* 4H-SiC, pair made of Si on the C site and the O interstitial (Si_C–O_i), 4H polytype, charge +1, spin 1/2, on the quasi-cubic site of C, about C1 symmetry, nucleus: Si with 4 C at 1.87 to 1.89 Å, 4.63 Å from the atom with the most spin: HSE06 (remark: this charge is never the stable one) Voronoi spin population of the atom 0.044 electrons, net s-electron spin within the atom's projector augmented-wave sphere 0.006 electrons, l = 1 component of the spin population in the atom's PAW sphere 0.018 electrons, d-projected spin magnetization within the atom's PAW sphere 0.007 electrons
* HfO2 in Pca21, Mg on Hf's site next to Si on Hf's site, charge -1, spin 1/2, about C1 symmetry, nucleus: Hf with 7 O at 2.05 to 2.32 Å, 3.45 Å from the atom with the most spin: r²SCAN on HSE06 geometries (remark: this charge is never the stable one; the electron may be partly the host's own) Voronoi spin population of the atom -0.002 electrons
* HfZrO4 in Pc, monoclinic, pair made of a substitutional Sr impurity at the Hf site and a substitutional Ti impurity at the Hf site (Sr_Hf–Ti_Hf), polar orthorhombic phase, Hf and Zr in alternate (001) planes, charge -1, spin 1/2, about C1 symmetry, nucleus: Sr with 8 O at 2.33 to 3.02 Å, part of the defect, 2.33 Å from the atom with the most spin: DD-PBE0 on HSE06 geometries (remark: this charge is never the stable one) Voronoi spin population of the atom 0.021 electrons
* zinc-blende GaP in F-43m, Ti on Ga's site, charge 0, spin 1/2, about D2 symmetry, nucleus: Ga with 4 P at 2.36 Å, 3.87 Å from the atom with the most spin, mean of 4 alike: PBEsol on HSE06 geometries (remark: another electronic state than HSE06's) Voronoi spin population of the atom 0.000 electrons
* diamond (C), Zn on a lattice site (Zn_C), charge 0, spin 1, about C2v symmetry, nucleus: C with 4 C at 1.50 to 1.56 Å, 1.5 Å from the atom with the most spin, mean of 2 alike: r²SCAN on HSE06 geometries Voronoi spin population of the atom 0.011 electrons
* wurtzite AlN, pair made of a substitutional Sc impurity at the Al site and the N self-interstitial (Sc_Al–N_i), charge 0, spin 1/2, about Cs symmetry, nucleus: Sc with 6 N at 2.03 to 2.78 Å, part of the defect, 2.08 Å from the atom with the most spin: DD-PBE0 on HSE06 geometries Voronoi spin population of the atom -0.011 electrons
* diamond cubic Si in Fd-3m, cubic, pair made of Au on a lattice site and the vanadium interstitial, charge +1, spin 1/2, about C2v symmetry, nucleus: Si with 4 Si at 2.33 to 2.42 Å and 1 V at 2.47 Å, 2.47 Å from the atom with the most spin, mean of 2 alike: DD-PBE0 on HSE06 geometries (remark: the ground state is unsure; may be spin-contaminated) Voronoi spin population of the atom 0.036 electrons
* ZrSiO4 in I41/amd, F on O's site next to La on Zr's site, charge -1, spin 1/2, about Cs symmetry, nucleus: Zr with 7 O at 2.14 to 2.35 Å and 1 F at 2.38 Å, with the most spin: DD-PBE0 on HSE06 geometries (remark: this charge is never the stable one) Voronoi spin population of the atom 0.731 electrons
* low quartz (SiO2), pair made of a substitutional Hf impurity at the Si site and a substitutional S impurity at the O site (Hf_Si–S_O), charge -1, spin 1/2, about C1 symmetry, nucleus: Hf with 3 O at 1.94 to 1.97 Å and 1 S at 2.42 Å, part of the defect and with the most spin: HSE06 (remark: this charge is never the stable one) Voronoi spin population of the atom 0.413 electrons, net s-electron spin within the atom's projector augmented-wave sphere 0.009 electrons, l = 1 component of the spin population in the atom's PAW sphere 0.010 electrons, d-projected spin magnetization within the atom's PAW sphere 0.245 electrons
* hexagonal La2O3 in P-3m1, Y on La's site next to interstitial H, charge 0, spin 1/2, about Cs symmetry, nucleus: La with 7 O at 2.36 to 2.76 Å, 4.81 Å from the atom with the most spin, mean of 2 alike: r²SCAN on HSE06 geometries (remark: this charge is never the stable one) Voronoi spin population of the atom 0.004 electrons
* Ge-I, pair made of S on a lattice site and Si on a lattice site (S_Ge–Si_Ge), at the measured lattice, charge +1, spin 1/2, about Cs symmetry, nucleus: Si with 1 S at 2.26 Å and 3 Ge at 2.39 to 2.43 Å, part of the defect, 4.2 Å from the atom with the most spin: PBEsol on HSE06 geometries Voronoi spin population of the atom 0.035 electrons
* baddeleyite (ZrO2), substitutional Pd impurity at the Zr site (Pd_Zr), charge +1, spin 1/2, about C1 symmetry, nucleus: Zr with 7 O at 2.04 to 2.30 Å, 4.78 Å from the atom with the most spin: PBEsol on HSE06 geometries (remark: a lower, rearranged state exists) Voronoi spin population of the atom 0.000 electrons
* rutile TiO2, substitutional Os impurity at the Ti site (Os_Ti), charge +2, spin 1, about C2h symmetry, nucleus: Ti with 6 O at 1.92 to 2.01 Å, 3.6 Å from the atom with the most spin, mean of 2 alike: HSE06 Voronoi spin population of the atom 0.008 electrons, net s-electron spin within the atom's projector augmented-wave sphere 0.001 electrons, l = 1 component of the spin population in the atom's PAW sphere 0.001 electrons, d-projected spin magnetization within the atom's PAW sphere 0.007 electrons
* zinc-blende GaAs in F-43m, cubic, pair made of a substitutional Si impurity at the Ga site and the H interstitial (Si_Ga–H_i), charge +1, spin 1/2, about C3v symmetry, nucleus: Ga with 4 As at 2.44 to 2.46 Å, 6.8 Å from the atom with the most spin, mean of 3 alike: HSE06 (remark: this charge is never the stable one) Voronoi spin population of the atom 0.008 electrons, net s-electron spin within the atom's projector augmented-wave sphere 0.002 electrons, l = 1 component of the spin population in the atom's PAW sphere 0.003 electrons, d-projected spin magnetization within the atom's PAW sphere 0.001 electrons
* corundum (Al2O3), pair made of a substitutional Hf impurity at the Al site and a substitutional Zn impurity at the Al site (Hf_Al–Zn_Al), charge +1, spin 1/2, about C1 symmetry, nucleus: Hf with 6 O at 1.99 to 2.09 Å, part of the defect, 3.98 Å from the atom with the most spin: HSE06 (remark: HSE06, which gave the structure, may spread the hole too far) Voronoi spin population of the atom -0.002 electrons, d-projected spin magnetization within the atom's PAW sphere -0.002 electrons
* rutile SnO2 in P42/mnm, tetragonal, substitutional Cr impurity at the Sn site (Cr_Sn), charge +1, spin 1/2, about D2h symmetry, nucleus: Sn with 6 O at 2.05 to 2.15 Å, 3.69 Å from the atom with the most spin, mean of 4 alike: PBEsol on HSE06 geometries (remark: the ground state is unsure) Voronoi spin population of the atom 0.001 electrons
* Si2N2O in Cmc21, Mn on Si's site, charge -2, spin 5/2, about C1 symmetry, nucleus: Si with 1 O at 1.64 Å and 3 N at 1.65 to 1.75 Å, 3.07 Å from the atom with the most spin: PBEsol on HSE06 geometries Voronoi spin population of the atom 0.017 electrons
* β-Si3N4, pair made of a substitutional Mg impurity at the Si site and Si on the N site (Mg_Si–Si_N), charge -2, spin 1/2, on the N site with 3 Si at a mean 1.74 Å, about Cs symmetry, nucleus: Si with 4 N at 1.69 to 1.74 Å, 4.14 Å from the atom with the most spin, mean of 2 alike: PBEsol on HSE06 geometries Voronoi spin population of the atom 0.010 electrons
* zinc-blende SiGe, pair made of a substitutional Ga impurity at the Si site and a substitutional Ga impurity at the Si site (Ga_Si–Ga_Si), an ordered alloy, charge -1, spin 1/2, about C2v symmetry, nucleus: Ge with 2 Si at 2.37 Å and 2 Ga at 2.44 Å, with the most spin: PBEsol on HSE06 geometries (remark: the cell is far too small for this state) Voronoi spin population of the atom 0.069 electrons
* cubic Y2O3 in Ia-3, cubic, pair made of a substitutional N impurity at the O site and a substitutional N impurity at the O site (N_O–N_O), charge +2, spin 1, about C2 symmetry, nucleus: Y with 5 O at 2.17 to 2.28 Å and 1 N at 2.56 Å, 2.56 Å from the atom with the most spin, mean of 4 alike: DD-PBE0 on HSE06 geometries Voronoi spin population of the atom 0.026 electrons
* BN in F-43m, cubic, pair made of a substitutional C impurity at the B site and a substitutional S impurity at the N site (C_B–S_N), charge +1, spin 1/2, about C3v symmetry, nucleus: N with 4 B at 1.53 to 1.58 Å, 4.39 Å from the atom with the most spin, mean of 3 alike: r²SCAN on HSE06 geometries Voronoi spin population of the atom 0.010 electrons
* alpha-quartz GeO2 in P3121, trigonal, pair made of a substitutional F impurity at the O site and a substitutional F impurity at the O site (F_O–F_O), charge +1, spin 1/2, about C1 symmetry, nucleus: F with 1 Ge at 1.72 Å, part of the defect, 3.2 Å from the atom with the most spin: PBEsol on HSE06 geometries (remark: this charge is never the stable one) Voronoi spin population of the atom 0.001 electrons
* beta-Ga2O3, pair made of a substitutional Ca impurity at the Ga site and a substitutional Si impurity at the Ga site (Ca_Ga–Si_Ga), charge +1, spin 1/2, on the Ga site with 4 O at a mean 1.84 Å and the Ga site with 6 O at a mean 2.00 Å, about C1 symmetry, nucleus: Si with 4 O at 1.62 to 1.66 Å, part of the defect, 4.82 Å from the atom with the most spin: r²SCAN on HSE06 geometries Voronoi spin population of the atom 0.000 electrons